- β-Si3N4(0001) at surface densities of 6.0 F nm⁻² and 6.0 NH nm⁻², etch step H(g) → H (on the site's own Si), with the surface's N-Si parted (the first reaction of H• near the Si-N back bond (to *NH) of (*N)2(*NH)SiF), simulation cell of 1.50 nm²: r²SCAN+rVV10 (remark: the saddle may be that of another motion) Si-H distance at the transition state (a bond that the reaction forms) 1.50 Å